Calculated properties

Q: What does r²SCAN give for an O atom (bonded to 2 In and 1 Ga; 3.98 Å from the defect) at an O vacancy holding one H (charge -1; as H on metal; the missing O was bonded to 3 In and 1 Ga; nearest metals Ga at 1.4 Å, In at 2.0 Å, In at 2.5 Å, In at 3.6 Å and Ga at 3.9 Å) in amorphous In-Ga-Zn oxide (In:Ga:Zn = 3:1:1) (remark: such values missed their lab check; a learned potential made the glass; metals trap two of the electrons, and in HSE06 such forms are almost never as stable as charge +1)?
A: The C_Q(¹⁷O) is -2.97 MHz and the η (EFG) is 0.67.

Task: estimate the HSE06 result for a Cu-on-Si substitution in 4H-silicon carbide (4H polytype, charge +1, spin 1, on the hexagonal site of Si, about C1 symmetry, nucleus: C with 3 Si at 1.87 Å and 1 Cu at 2.02 Å, with the most spin, mean of 2 alike).
Answer: ¹³C isotropic hyperfine parameter a<sub>iso</sub> 28.9 MHz, anisotropic ¹³C HFC A<sub>aniso</sub> (A∥ = A<sub>iso</sub> + 2A_aniso) 19.1 MHz, N↑ − N↓ in the atom's Voronoi cell 0.417 electrons, integrated s spin density inside the atomic PAW sphere 0.015 electrons and integrated p spin density inside the atomic PAW sphere 0.224 electrons

Task: estimate the RPBE//r2SCAN+rVV10 result for the reaction Ru(tmm)(CO)3 → Ru(CO)3* + tmm* (Ru(tmm)(CO)3 = tricarbonyl(trimethylenemethane)ruthenium) on amorphous-like RuO<sub>2</sub> layer on Ru(0001) with 3.8 surface OH per nm² (modelling Ru's native oxide) (1.57 nm² supercell) (remark: r2SCAN+rVV10 missed its lab check on barriers; includes a change of the surface's moments; its electronic state is in doubt; one patch of a glass that a learned potential made; the adsorbed molecule has a nearly broken bond).
Answer: barrier height measured from the adsorbed state 1.38 eV

Task: estimate the LAK on r2SCAN geometries result for an O atom (bonded to 1 In and 2 Ga; to 2 In and 2 Ga without the defect; 3.48 Å from the defect) at an O vacancy holding two H (charge +2; as one H on metal and a hydroxyl; the missing O was bonded to 1 In and 3 Ga; nearest metals Ga at 1.9 Å, Ga at 2.2 Å, Ga at 2.3 Å, In at 2.5 Å and Ga at 3.6 Å) in amorphous InGaO_x (In/Ga = 1/5) (remark: such values missed their lab check; a learned potential made the glass).
Answer: C_Q(¹⁷O) 4.92 MHz

Q: What does HSE06 on r2SCAN geometries give for an O atom (bonded to 3 Ga; 2.94 Å from the defect) at an O vacancy holding one H (charge -1; as H on metal; the missing O was bonded to 3 Ga; nearest metals Ga at 1.5 Å, Ga at 1.7 Å, Ga at 2.2 Å, Ga at 2.9 Å and Ga at 3.4 Å) in amorphous form of Ga<sub>2</sub>O<sub>3</sub> (remark: such values missed their lab check; a learned potential made the glass; metals trap two of the electrons, and in HSE06 such forms are almost never as stable as charge +1; includes a lasting rearrangement of the glass)?
A: The C_Q(¹⁷O) is 5.80 MHz.

Task: estimate the HSE06 on r2SCAN geometries result for an O atom (bonded to 3 In and 1 Zn; 2.23 Å from the defect) at an O vacancy (charge +2; the missing O was bonded to 2 In and 2 Zn; nearest metals Zn at 2.2 Å, In at 2.3 Å, In at 2.4 Å, Zn at 2.5 Å and Zn at 3.4 Å) in amorphous form of InGaZnO<sub>4</sub> (remark: such values missed their lab check; a learned potential made the glass).
Answer: C_Q(¹⁷O) 3.79 MHz

Q: What does harmonic transition-state theory on RPBE//rev-vdW-DF2 give for the reaction Al(N(CH3)2)* → Al* + N(CH3)2* on Al-terminated γ-TiAl(110)?
A: The log10 k<sub>f</sub>(200 °C) in s⁻¹ is 4.0, the log10 k<sub>f</sub>(300 °C) in s⁻¹ is 5.7, the log10 k<sub>f</sub>(400 °C) in s⁻¹ is 7.0 and the log10 of the backward rate constant in site⁻¹ s⁻¹ at 300 °C and unit coverages is 10.0.

Task: estimate the rev-vdW-DF2 result for the (011) surface of TiSi in Pnma (outer planes as cut: Si2/Si2/Ti2/Ti2 at depths of 0.0/0.6/1.4/2.1 Å, axes: 6.5 × 3.6 × 5.0 Å) (remark: not checked against measurements).
Answer: E<sub>surf</sub> (at mid-range chemical potentials) 2.24 J m⁻², E<sub>surf</sub> (Si-poor limit) 2.42 J m⁻² and E<sub>surf</sub> (Si-rich limit) 2.07 J m⁻²

Q: What does CCSD(T)//PBE0-D3(BJ) give for the gas-phase reaction Hf(iPr)4 → HfH(iPr)3 + propene (remark: not checked against measurements; the saddle lies below the separated products)?
A: The one-step enthalpy of the transition state relative to the reactants at 298 K is 108.0 kJ mol⁻¹.

Q: What does ωB97X-D3(BJ) give for an intermediate in the gas-phase exchange of ligands between ZrCl<sub>4</sub> and Al(C<sub>2</sub>H<sub>5</sub>)<sub>3</sub> to give Zr(C<sub>2</sub>H<sub>5</sub>)Cl<sub>3</sub> and Al(C<sub>2</sub>H<sub>5</sub>)<sub>2</sub>Cl (spin multiplicity 1, containing both the breaking and the forming bonds)?
A: The Zr–Cl separation for the bond that undergoes scission in the reaction is 2.62 angstrom, the Mayer bond order of the reaction's scissile Zr–Cl bond is 0.51, the Al–C separation for the bond that undergoes scission in the reaction is 2.02 angstrom, the Mayer bond order of the reaction's scissile Al–C bond is 0.71, the r(Zr–C) for the bond made in the reaction is 2.57 angstrom and the Mayer bond order of the new Zr–C bond made by the reaction is 0.41.

Q: What does r2SCAN+rVV10 give for Si(100)-(2×1) with mixed OH/H termination (one OH and one H on every dimer, all OH on a common side of the row) in which 0.8 OH/nm² have been swapped for F (1.18 nm² surface cell)?
A: The n<sub>bb</sub>,broken per simulation cell is 0.0.

Task: estimate the GGA-PBEsol result for C atoms randomly occupying interstitial sites in WSi<sub>2</sub> (tungsten disilicide) in I4/mmm (defect-to-lattice-site ratio 5.8:100) (remark: the interstitials may not be on their most stable site).
Answer: volumetric mass density 9.64 g/cc and volume dilatation referred to a perfect lattice of as many sites (uncertain by no less than 0.5 percentage points) 4.1 %